Calculated properties

When WC (P-6m2) (WC-type structure, under a constant hydrostatic pressure of 8 GPa, in tension along [2-1-10], other stresses relaxed, stress and strain counted from the hydrostatic state) is calculated with r2SCAN, the length of the most stretched W–C bond at 0% tensile strain is 2.186 Å, the length of the most stretched W–C bond at 1% tensile strain is 2.191 Å, the length of the most stretched W–C bond at 2.5% tensile strain is 2.200 Å, the length of the most stretched W–C bond at 5% tensile strain is 2.216 Å, the length of the most stretched W–C bond at 7.5% tensile strain is 2.234 Å and the length of the most stretched W–C bond at 10% tensile strain is 2.252 Å.